Relaxed structures from a DFT study of these cases:
- C on O's site with added H near the interface of amorphous Al2O3 on amorphous InGaZn4O7
- C on O's site near the interface of amorphous Al2O3 on amorphous InGaZn4O7

They can include metastable forms and reference structures, such as a clean host or a free molecule. Learned potentials proposed many of the starting structures, and made any amorphous part.

A periodic cell (Al52CGa11In11O154Zn44), relaxed in r2SCAN:
273
Lattice="11 0 0 0 11 0 0 0 25.5228" pbc="T T T"
O 2.202 0.339 0.031
Al 3.641 1.378 0.038
Zn 3.614 4.402 0.086
Zn 0.584 1.361 0.232
O 5.543 3.884 0.181
Zn 2.377 6.915 0.227
O 8.603 7.823 0.204
Zn 5.116 8.716 0.335
Al 10.708 4.628 0.366
Ga 6.688 0.564 0.483
Zn 10.564 7.931 0.479
O 7.034 9.787 0.575
In 7.593 5.89 0.656
O 3.229 8.836 0.772
O 6.014 7.268 1.423
Zn 8.641 2.363 1.475
O 3.014 5.647 1.451
O 3.974 1.899 1.71
O 10.447 1.601 1.864
O 6.888 1.392 2.128
O 7.767 4.038 2.079
O 0.822 7.661 2.136
In 7.729 8.514 2.133
O 10.869 4.532 2.15
In 5.721 3.228 2.287
Zn 4.482 6.582 2.389
Zn 1.357 5.787 2.557
O 8.671 6.652 2.587
Zn 2.355 8.906 2.575
Zn 10.668 10.936 2.8
Ga 3.05 0.992 3.032
O 9.508 9.405 3.015
O 1.663 10.705 3.027
Zn 0.318 2.849 3.185
O 4.869 4.923 3.326
Zn 10.444 7.707 3.553
O 3.776 7.953 3.638
In 8.892 4.884 3.677
O 6.924 9.607 3.704
O 2.15 2.46 3.799
O 4.375 0.033 3.866
Zn 6.296 0.662 3.855
O 5.526 2.545 4.388
O 1.915 5.53 4.45
Zn 5.227 9.001 4.492
In 3.383 3.906 4.64
O 10.155 3.432 4.707
Ga 8.625 10.043 4.654
O 10.273 0.197 4.822
Zn 5.715 5.807 4.849
O 0.906 8.448 4.884
Zn 1.087 10.399 5.036
O 9.886 6.391 5.081
Zn 2.591 7.359 5.098
O 7.53 5.074 5.328
O 7.652 0.477 5.393
Zn 4.244 0.574 5.733
In 0.326 4.899 5.745
O 6.301 7.423 5.662
O 8.865 8.705 5.919
Zn 9.389 1.589 5.957
Ga 8.079 6.908 6.023
O 4.617 4.685 6.068
O 2.379 0.24 6.203
In 6.42 3.292 6.197
O 4.984 9.793 6.261
O 1.732 3.576 6.603
In 10.738 8.073 6.612
O 3.234 7.752 6.871
Zn 6.592 10.833 6.906
Zn 1.428 1.665 6.984
O 5.357 1.504 7.07
O 8.173 2.537 7.186
Zn 5.308 8.164 7.319
O 0.437 6.235 7.426
Zn 2.834 9.639 7.433
O 10.639 1.454 7.625
O 0.854 9.34 7.748
Zn 4.581 5.13 7.947
O 8.558 6.92 7.885
O 6.159 4.081 8.232
Zn 2.176 6.865 8.206
O 6.69 9.645 8.413
Ga 1.876 3.853 8.47
Zn 4.196 1.275 8.61
Zn 9.639 2.925 8.553
Zn 0.053 10.831 8.634
O 5.463 6.781 8.683
Zn 6.916 2.416 8.819
O 2.471 2.133 8.857
O 2.962 5.194 8.923
Zn 10.095 5.785 8.926
Zn 7.12 5.702 9.003
O 3.785 10.387 8.995
O 0.242 4.011 9.301
In 8.198 8.562 9.293
O 8.624 4.559 9.451
O 9.497 10.161 9.681
O 5.655 1.423 9.997
O 2.574 7.633 9.962
Zn 5.66 10.265 10.02
O 8.499 2.094 10.097
Zn 4.457 6.965 10.334
O 10.564 7.062 10.311
O 1.118 10.934 10.305
O 7.534 7.244 10.748
Ga 8.552 0.405 10.758
In 2.851 9.648 10.782
In 2.084 1.675 10.937
Ga 1.199 7.174 11.112
O 4.814 8.836 11.13
Ga 8.346 3.701 11.166
Zn 0.295 4.382 11.263
O 7.222 10.274 11.297
Zn 10.772 9.952 11.403
Ga 5.33 2.419 11.522
O 3.618 3.062 11.493
O 6.494 3.925 11.502
Zn 9.156 6.915 11.818
O 9.547 4.915 11.908
O 3.378 0.338 11.972
O 0.649 2.657 12.034
O 1.285 8.773 12.033
O 1.547 5.65 12.145
C 4.904 6.072 12.1
Zn 6.206 7.9 12.088
Zn 3.416 4.784 12.237
O 9.641 0.397 12.279
O 9.542 8.702 12.584
O 8.485 2.67 12.948
Zn 6.562 5.232 12.971
Zn 8.214 9.996 13.008
O 5.687 1.477 13.149
Ga 10.264 2.047 13.185
Al 4.19 0.431 13.502
O 8.081 6.266 13.687
Zn 0.119 8.594 13.664
Zn 9.513 5.026 13.896
O 2.818 7.241 14.018
Ga 7.075 2.38 14.138
Al 1.626 5.863 14.08
O 0.454 1.123 14.213
Zn 1.883 2.507 14.183
O 2.748 4.398 14.15
Zn 4.606 6.521 14.188
O 10.996 6.722 14.162
O 6.157 7.943 14.206
O 4.226 9.765 14.24
O 10.704 3.675 14.394
O 6.459 4.06 14.493
O 7.209 10.367 14.577
O 3.379 1.291 14.76
Al 2.853 8.776 14.889
O 1.287 9.562 14.866
Al 7.588 7.202 15.119
Al 5.747 9.52 15.178
Al 0.412 10.982 15.492
O 7.806 1.779 15.76
O 9.715 10.383 15.813
Al 8.101 0.076 15.904
O 1.244 5.609 15.904
O 4.418 5.653 15.931
O 9.081 7.808 15.921
Al 10.746 6.742 15.972
O 1.822 3.079 16.115
Al 0.185 4.074 16.072
Al 3.205 4.208 16.056
Al 5.979 4.486 16.156
Al 4.177 1.431 16.349
O 4.709 3.136 16.271
O 9.776 5.323 16.423
O 6.96 6.109 16.358
O 5.228 10.956 16.404
O 3.181 8.203 16.545
O 6.399 8.712 16.646
O 0.315 8.113 17.05
Al 9.803 9.034 16.973
O 0.76 0.453 17.063
O 10.705 3 17.316
O 7.267 3.824 17.266
Al 1.347 2.019 17.5
Al 3.609 6.451 17.48
O 7.632 0.005 17.626
Al 8.397 5.179 17.555
O 3.12 1.399 17.75
Al 7.656 2.105 17.693
O 3.086 4.745 17.811
Al 1.903 8.553 17.803
Al 6.51 7.397 17.895
Al 6.001 10.168 17.875
O 5.101 6.48 18.457
O 7.829 6.51 18.636
O 2.481 7.158 18.647
O 9.103 1.784 18.739
O 9.504 9.448 18.66
O 2.143 9.967 18.781
O 6.409 1.941 18.92
Al 3.218 0.327 19.125
O 1.332 2.813 19.11
Al 10.351 3.097 19.058
O 9.199 4.485 19.089
O 6.079 8.787 19.052
O 4.93 10.918 19.194
Al 9.117 0.131 19.309
Al 2.571 4.113 19.388
Al 5.784 3.172 19.941
O 3.985 3.179 20.111
O 1.243 5.239 20.061
Al 10.023 8.466 20.05
O 6.507 4.759 20.197
Al 8.289 5.567 20.185
Al 5.268 6.027 20.181
O 0.749 8.359 20.164
O 10.724 0.226 20.301
Al 2.097 6.926 20.357
Al 1.226 10.081 20.434
Al 6.108 0.577 20.462
O 9.434 6.935 20.477
O 7.801 10.983 20.521
Al 5.094 8.829 20.568
O 3.647 5.665 20.695
O 2.477 0.372 20.761
O 10.562 3.017 20.921
O 3.36 8.428 20.983
O 5.881 7.315 21.233
O 5.803 2.092 21.357
Al 0.669 4.3 21.41
O 9.427 9.184 21.568
O 5.423 10.227 21.57
Al 10.775 1.429 21.686
Al 4.142 2.693 21.917
O 2.285 3.731 22.105
O 8.427 5.557 22.058
O 1.877 6.655 22.145
Al 9.045 7.326 22.184
Al 8.373 10.535 22.216
O 0.962 10.055 22.365
O 9.258 1.164 22.524
Al 2.362 0.318 22.567
Al 3.342 5.389 22.553
Al 3.015 8.13 22.744
O 3.888 1.208 22.863
O 1.077 1.624 22.946
O 4.728 4.138 22.865
O 10.872 4.78 22.956
Al 5.997 7.286 23.121
O 7.681 7.923 23.075
O 6.937 0.308 23.2
O 4.234 6.887 23.206
O 10.468 7.518 23.25
Al 5.147 10.702 23.319
O 7.604 3.406 23.435
Al 9.02 4.588 23.359
Al 10.659 9.322 23.416
O 3.292 9.88 23.479
Al 7.964 1.687 23.606
Al 0.837 6.384 23.64
Al 1.641 3.297 23.814
O 9.036 9.962 23.867
Al 6.077 4.24 24.017
O 2.312 5.144 24.12
O 5.784 8.935 24.06
O 6.53 5.914 24.248
O 1.947 7.916 24.2
Al 7.747 8.955 24.556
O 2.993 2.783 24.828
Al 2.155 9.6 25.014
O 5.077 0.465 25.094
O 0.384 3.185 25.131
O 9.113 4.804 25.132
O 0.333 9.566 25.12
O 8.116 1.533 25.335
O 0.385 6.187 25.428

A periodic cell (Al52CGa11In11O154Zn44, charge +6), relaxed in r2SCAN:
273
Lattice="11 0 0 0 11 0 0 0 25.5228" pbc="T T T"
Al 3.715 1.326 0.002
Zn 3.605 4.346 0.039
O 5.553 3.858 0.144
Zn 0.651 1.3 0.201
O 8.648 7.732 0.216
Al 10.778 4.524 0.34
Zn 2.357 6.938 0.346
Zn 10.599 7.847 0.435
Zn 5.172 8.651 0.414
Ga 6.725 0.49 0.526
O 7.111 9.726 0.603
In 7.642 5.834 0.676
O 3.279 8.807 0.802
Zn 8.661 2.356 1.354
O 3.025 5.563 1.431
O 6.069 7.213 1.468
O 3.98 1.857 1.676
O 10.458 1.568 1.786
O 7.775 4.011 2.036
O 6.924 1.381 2.118
O 10.873 4.44 2.132
O 0.878 7.605 2.112
In 5.74 3.202 2.21
In 7.751 8.466 2.18
Zn 4.469 6.564 2.341
Zn 1.341 5.696 2.506
O 8.733 6.623 2.617
Zn 2.361 8.898 2.584
Zn 10.603 10.901 2.703
Ga 3.06 0.956 2.999
O 1.649 10.701 2.958
O 9.511 9.365 3.057
Zn 0.319 2.772 3.168
O 4.893 4.9 3.244
Zn 10.459 7.665 3.478
In 8.901 4.821 3.632
O 3.796 7.935 3.635
O 6.934 9.635 3.715
Zn 6.312 0.673 3.842
O 2.153 2.398 3.817
O 4.371 10.99 3.893
O 5.473 2.542 4.311
O 1.88 5.471 4.406
Zn 5.208 9.07 4.449
In 3.417 3.898 4.493
O 10.139 3.402 4.696
Zn 5.739 5.816 4.71
Ga 8.614 10.067 4.683
O 10.238 0.234 4.771
O 0.95 8.474 4.851
Zn 1.042 10.457 4.904
Zn 2.559 7.256 4.989
O 9.88 6.434 5.091
O 7.519 5.07 5.282
O 7.617 0.502 5.424
O 6.312 7.449 5.505
Zn 4.205 0.619 5.713
In 0.28 4.908 5.711
Zn 9.368 1.663 5.87
Ga 8.083 6.918 5.924
O 4.591 4.731 5.971
O 8.848 8.754 6.006
In 6.387 3.31 6.08
O 2.336 0.214 6.172
O 4.907 9.78 6.421
In 10.759 8.063 6.522
O 1.657 3.625 6.614
O 3.173 7.565 6.821
Zn 1.452 1.705 6.921
O 5.296 1.577 6.959
Zn 2.817 9.507 7.045
Zn 6.551 10.943 6.976
O 8.165 2.653 7.126
Zn 5.17 7.975 7.058
O 0.343 6.221 7.474
O 10.645 1.457 7.567
Zn 4.394 5.313 7.773
O 8.424 6.869 7.81
O 0.955 9.213 7.782
O 5.812 3.953 8.236
Zn 2.013 7.024 8.283
Zn 4.388 2.434 8.422
Ga 1.707 3.953 8.429
Zn 0.059 10.787 8.436
Zn 9.661 2.878 8.531
O 5.496 6.769 8.498
Zn 7.047 2.496 8.734
O 7.079 10.404 8.749
O 2.512 2.283 8.786
Zn 7.004 5.608 8.794
Zn 9.935 5.829 8.91
O 2.875 5.235 8.98
In 8.197 8.55 9.076
O 0.126 4.063 9.345
O 8.469 4.524 9.335
O 4.311 9.291 9.645
O 9.523 10.102 9.583
O 5.547 1.738 9.903
O 1.175 0.026 10.117
O 8.479 2.088 10.119
O 2.066 7.536 10.104
Zn 5.438 10.755 10.076
Zn 5.36 7.771 10.178
Ga 8.195 0.255 10.331
O 10.011 7.183 10.379
O 7.226 7.477 10.596
In 2.548 9.501 10.687
In 2.135 1.778 10.834
Zn 2.99 5.302 10.965
Ga 8.225 3.786 11.066
Zn 10.71 10.182 11.14
Ga 0.642 7.227 11.198
Ga 5.251 2.842 11.34
O 3.505 3.425 11.335
Zn 0.112 4.314 11.309
O 6.854 10.594 11.398
O 3.504 0.278 11.533
O 6.453 4.234 11.472
O 4.261 6.739 11.63
O 9.384 4.981 11.869
Zn 8.628 7.025 11.916
O 0.494 2.529 11.952
O 0.776 8.883 12.005
O 9.385 0.205 12.06
O 1.318 5.69 12.124
Ga 10.027 1.724 12.823
C 4.153 7.184 12.837
Zn 7.862 10.048 12.879
O 5.502 1.885 13.005
Zn 6.355 5.385 13.038
Al 4.06 0.754 13.106
O 8.496 2.808 13.058
O 3.255 8.053 13.149
O 8.819 8.513 13.425
O 4.969 6.729 13.702
Zn 10.757 8.792 13.729
Zn 9.222 4.729 13.813
O 7.932 6.184 13.82
O 2.998 1.821 13.895
Zn 1.367 2.708 14.123
Al 1.294 5.565 14.058
O 4.264 10.346 14.141
Ga 7.079 2.293 14.165
Zn 4.254 3.312 14.154
O 2.802 4.604 14.29
O 0.355 7.057 14.321
O 7.152 0.19 14.411
O 10.882 1.452 14.381
O 10.997 4.279 14.395
O 6.234 4.033 14.472
Al 2.866 9.264 14.54
O 1.275 9.934 14.467
Al 7.869 7.619 14.936
O 6.41 8.732 15.036
Al 5.738 10.315 15.096
Al 0.404 0.157 15.404
Zn 4.902 7.482 15.606
O 9.811 10.451 15.768
Al 8.255 0.235 15.871
O 7.931 1.95 15.884
O 1.407 5.648 16.094
Al 0.004 6.96 16.071
O 9.199 7.889 16.078
O 3.278 8.592 16.107
O 1.63 3.126 16.228
O 4.656 3.249 16.207
Al 2.883 4.465 16.196
Al 5.977 4.745 16.162
Al 0.116 4.203 16.257
O 4.302 5.717 16.302
O 6.667 6.611 16.301
O 5.384 0.144 16.636
O 10.027 5.611 16.625
O 1.02 0.5 16.935
O 0.505 8.405 17.005
O 7.469 4.272 17.066
Al 9.831 9.194 17.051
Al 4.951 1.839 17.215
O 10.03 3.198 17.241
O 7.779 10.391 17.329
Al 1.75 1.914 17.53
Al 8.181 2.648 17.502
Al 2.18 8.672 17.602
Al 8.784 5.245 17.752
O 3.421 1.473 17.987
Al 3.757 6.012 18.001
Al 6.6 7.165 18.022
O 3.069 4.443 18.063
Al 6.203 10.333 18.079
O 6.369 2.285 18.239
O 2.673 7.232 18.51
O 5.323 6.171 18.69
O 8.011 6.507 18.72
O 5.912 8.687 18.717
O 9.058 1.665 18.81
O 9.683 9.458 18.784
O 2.435 9.965 18.76
O 1.212 2.76 18.981
Al 10.382 2.977 19.109
Al 3.489 0.273 19.287
O 9.231 4.388 19.265
O 5.276 0.079 19.41
Al 9.309 0.076 19.494
Al 2.577 3.963 19.723
Al 5.956 3.001 19.798
O 1.214 5.266 19.994
O 0.882 8.338 20.112
Al 10.161 8.368 20.095
O 4.148 2.991 20.177
O 6.671 4.552 20.267
Al 8.34 5.508 20.332
Al 2.101 6.937 20.286
O 10.901 0.243 20.352
Al 5.387 5.734 20.408
Al 1.371 10.038 20.44
Al 5.11 8.569 20.504
O 7.91 10.748 20.544
O 3.665 5.508 20.611
O 9.582 6.836 20.572
O 2.622 0.295 20.806
O 3.4 8.274 20.919
Al 6.29 0.264 21.028
O 10.617 2.994 20.954
O 6.146 1.999 21.219
O 6.025 7.17 21.173
Al 0.564 4.43 21.4
O 9.652 9.121 21.629
O 5.439 9.845 21.647
Al 10.89 1.429 21.739
Al 4.516 2.534 21.909
O 2.206 3.775 21.91
O 1.908 6.601 22.105
O 8.412 5.567 22.151
Al 9.146 7.279 22.263
Al 8.548 10.389 22.272
O 1.109 9.968 22.382
O 9.34 1.079 22.509
Al 3.337 5.298 22.493
Al 2.496 0.246 22.6
Al 3.059 8.03 22.722
O 4.142 1.045 22.754
O 4.826 4.075 22.77
O 1.235 1.568 22.921
O 6.953 0.233 22.951
O 10.833 4.809 22.969
O 7.738 7.982 23.019
O 4.319 6.789 23.079
Al 6.082 7.241 23.129
O 10.539 7.472 23.346
O 7.628 3.349 23.408
Al 9.028 4.547 23.408
Al 10.771 9.27 23.436
Al 5.172 10.459 23.413
Al 7.989 1.624 23.529
O 3.389 9.776 23.485
Al 1.746 3.219 23.723
Al 0.912 6.318 23.668
O 9.118 9.916 23.926
Al 6.124 4.216 24.014
O 2.355 5.028 24.036
O 5.85 8.829 24.14
O 6.611 5.884 24.242
O 2.051 7.814 24.212
Al 7.83 8.882 24.605
O 3.162 2.702 24.657
Al 2.23 9.531 25.013
O 5.143 0.36 25.089
O 0.509 3.122 25.073
O 0.422 9.49 25.137
O 9.151 4.686 25.174
O 8.086 1.44 25.254
O 2.274 0.298 25.444
O 0.459 6.093 25.444

A periodic cell (Al52CGa11In11O154Zn44, charge +6), relaxed in r2SCAN:
273
Lattice="11 0 0 0 11 0 0 0 25.5228" pbc="T T T"
O 5.528 3.741 0.118
Zn 3.6 4.248 0.052
Zn 0.63 1.249 0.177
Zn 2.467 6.82 0.205
Al 10.769 4.506 0.33
O 8.661 7.72 0.285
Ga 6.704 0.428 0.531
Zn 10.62 7.809 0.48
Zn 5.176 8.622 0.469
In 7.652 5.82 0.689
O 7.08 9.665 0.673
O 3.26 8.734 0.775
Zn 8.683 2.269 1.341
O 3.039 5.517 1.408
O 6.096 7.189 1.52
O 3.965 1.848 1.635
O 10.477 1.506 1.799
O 7.811 3.944 1.986
O 6.944 1.324 2.116
O 10.894 4.398 2.128
In 5.772 3.129 2.176
O 0.838 7.579 2.161
Zn 4.474 6.513 2.331
In 7.781 8.431 2.283
Zn 1.366 5.692 2.479
Zn 2.336 8.846 2.544
O 8.746 6.559 2.658
Zn 10.627 10.865 2.782
Ga 3.066 0.929 2.951
O 1.673 10.658 2.979
Zn 0.396 2.705 3.155
O 4.953 4.832 3.16
O 9.53 9.325 3.229
In 9.044 4.699 3.519
Zn 10.497 7.636 3.569
O 3.809 7.906 3.583
O 2.216 2.365 3.825
O 6.995 9.633 3.819
O 4.412 10.998 3.804
Zn 6.408 0.654 3.866
O 5.511 2.495 4.314
Zn 5.154 9.148 4.251
O 1.968 5.448 4.367
In 3.511 3.862 4.481
Zn 5.939 5.673 4.567
O 10.279 3.378 4.696
O 10.342 0.271 4.796
O 1.01 8.462 4.911
Ga 8.723 10.085 4.855
Zn 2.62 7.247 5.001
Zn 1.135 10.435 4.967
O 9.978 6.421 5.133
O 7.659 4.79 5.192
O 6.667 7.265 5.362
O 7.694 0.557 5.465
Zn 4.226 0.584 5.638
In 0.432 4.862 5.704
Zn 9.505 1.694 5.915
O 4.708 4.776 5.877
Ga 8.246 6.477 5.92
In 6.464 3.18 6.111
O 5.012 9.694 6.214
O 2.433 0.102 6.257
O 9.149 9.071 6.433
O 1.785 3.556 6.645
Zn 5.312 7.811 6.637
In 10.977 8.044 6.652
O 3.307 7.551 6.786
O 5.279 1.507 6.944
Zn 6.513 10.906 6.905
Zn 1.636 1.647 6.976
O 8.35 2.682 7.195
Zn 3.171 9.535 7.313
O 0.591 6.163 7.434
O 10.824 1.364 7.578
Zn 4.527 5.335 7.695
O 8.675 6.739 7.705
O 5.836 3.936 8.128
O 1.196 9.111 8.074
O 5.599 6.852 8.314
Zn 2.247 7.021 8.334
Zn 4.511 2.43 8.46
Ga 1.812 3.903 8.462
In 8.477 8.772 8.514
Zn 9.884 2.71 8.602
O 6.847 10.062 8.578
Zn 0.237 10.763 8.565
Zn 7.287 2.898 8.842
Zn 10.091 5.705 8.796
O 2.633 2.273 8.929
O 3.008 5.191 8.926
Zn 7.164 5.944 8.975
O 4.187 9.692 9.146
Zn 5.74 8.485 9.336
O 0.208 4.044 9.379
O 8.445 4.609 9.447
O 9.55 10.236 9.595
O 5.778 1.9 9.932
O 10.511 7.103 10.116
O 7.453 7.648 10.106
Zn 5.473 10.969 10.088
O 8.692 2.18 10.17
O 2.659 7.418 10.248
O 1.165 0.133 10.317
In 2.627 9.627 10.493
Ga 8.407 0.399 10.565
Zn 3.115 5.344 10.886
In 2.217 1.849 11.037
Ga 1.014 7.259 11.108
Ga 8.356 3.848 11.19
Zn 8.906 7.208 11.322
Zn 10.683 10.039 11.275
O 6.941 10.671 11.348
O 3.78 0.283 11.39
Ga 5.368 2.91 11.386
O 3.654 3.55 11.405
Zn 0.132 4.486 11.389
O 6.564 4.296 11.538
O 9.381 5.256 11.921
O 1.128 8.896 11.924
O 0.481 2.688 11.994
O 4.831 8.642 12.001
O 9.482 0.309 12.168
O 1.489 5.755 12.151
C 4.779 7.515 12.24
O 4.828 6.354 12.391
O 9.328 8.691 12.497
Ga 10.05 1.87 12.913
O 8.442 2.824 12.926
Zn 7.93 9.949 12.852
Al 4.077 0.693 13.06
O 5.522 1.886 13.117
Zn 6.819 5.389 13.077
O 2.836 1.825 13.426
Zn 10.865 8.746 13.612
Zn 9.643 5.68 13.843
O 7.917 6.639 13.924
Zn 1.351 2.925 13.992
Zn 4.202 3.287 14.014
Al 1.784 6.044 14.042
O 2.825 7.563 13.95
Ga 7.09 2.522 14.139
O 4.017 10.325 14.162
O 2.786 4.52 14.295
O 10.869 4.289 14.354
O 0.119 6.978 14.371
O 10.831 1.593 14.511
O 6.215 4.164 14.462
O 1.058 9.98 14.488
O 7.053 10.477 14.524
Al 2.608 9.224 14.627
O 5.694 8.297 15.019
Al 5.452 10.013 15.144
Al 7.25 7.471 15.308
Al 0.183 0.178 15.448
Zn 4.096 7.279 15.464
O 7.715 1.768 15.719
O 9.643 10.327 15.794
Al 8.03 0.032 15.884
O 1.728 5.895 15.985
O 4.575 3.115 16.087
Al 10.799 3.892 16.053
Al 2.822 4.408 16.209
Al 5.911 4.65 16.206
Al 0.246 6.745 16.162
O 1.473 3.179 16.258
O 4.263 5.605 16.33
O 3.018 8.813 16.293
O 6.592 6.316 16.413
O 10.059 5.55 16.619
O 8.158 8.264 16.575
O 5.333 10.985 16.649
O 0.802 0.524 16.979
O 0.25 8.272 17.03
Al 4.831 1.717 17.136
O 7.389 4.068 17.092
Al 9.618 9.079 17.1
O 9.768 3.087 17.187
Al 1.621 1.905 17.534
Al 8.007 2.404 17.473
O 7.77 10.867 17.638
Al 8.759 5.043 17.732
Al 1.963 8.69 17.719
O 3.297 1.404 17.924
Al 3.704 6.007 18.038
Al 6.681 7.206 17.992
O 3.048 4.403 18.074
O 6.2 2.158 18.206
Al 6.165 10.393 18.194
O 2.536 7.195 18.504
O 5.258 6.333 18.711
O 7.981 6.34 18.69
O 6.021 8.722 18.777
O 9.565 9.417 18.809
O 2.22 10.008 18.825
O 8.914 1.748 18.962
O 1.109 2.749 18.982
Al 10.288 2.921 19.191
Al 3.354 0.278 19.313
O 9.319 4.401 19.299
Al 9.105 0.063 19.409
O 5.12 0.036 19.48
Al 2.536 3.939 19.738
Al 5.859 2.933 19.769
O 1.186 5.24 20.015
O 0.803 8.332 20.129
Al 10.075 8.373 20.129
O 4.052 2.896 20.168
O 6.605 4.489 20.188
O 10.745 0.22 20.332
Al 8.319 5.47 20.303
Al 2.031 6.926 20.294
Al 5.375 5.723 20.369
Al 5.122 8.517 20.501
Al 1.221 10.074 20.458
O 3.659 5.438 20.599
O 9.489 6.844 20.576
O 7.796 10.706 20.568
O 2.493 0.322 20.833
O 3.392 8.213 20.888
O 10.578 2.951 21.016
Al 6.189 0.232 21.089
O 6.079 1.974 21.216
O 6.02 7.115 21.21
Al 0.53 4.389 21.408
O 9.579 9.095 21.672
O 5.401 9.769 21.691
Al 10.818 1.368 21.758
Al 4.45 2.497 21.914
O 2.175 3.739 21.92
O 8.381 5.5 22.134
O 1.885 6.571 22.098
Al 9.089 7.229 22.278
Al 8.479 10.37 22.282
O 1.01 9.98 22.392
O 9.274 1.038 22.531
Al 3.32 5.26 22.488
Al 2.43 0.224 22.62
Al 3.04 7.996 22.696
O 4.097 0.996 22.755
O 4.793 4.033 22.773
O 6.881 0.213 22.968
O 1.165 1.54 22.954
O 10.82 4.783 22.981
O 4.284 6.756 23.093
O 7.71 7.894 23.1
Al 6.048 7.193 23.16
O 10.496 7.436 23.345
O 7.605 3.314 23.423
Al 9.009 4.502 23.401
Al 5.126 10.394 23.437
Al 7.933 1.59 23.54
Al 10.696 9.241 23.45
O 3.333 9.736 23.469
Al 1.698 3.192 23.722
Al 0.872 6.296 23.659
Al 6.097 4.169 24.014
O 2.339 5.005 24.042
O 9.047 9.889 23.951
O 2.009 7.789 24.181
O 5.818 8.787 24.178
O 6.557 5.836 24.288
O 3.117 2.65 24.631
Al 7.806 8.829 24.659
Al 2.194 9.479 25.006
O 5.114 0.297 25.102
O 0.483 3.089 25.088
O 0.385 9.456 25.142
O 9.149 4.687 25.16
O 8.059 1.379 25.257
O 2.259 0.245 25.445
Al 3.695 1.284 25.497
O 0.471 6.07 25.456
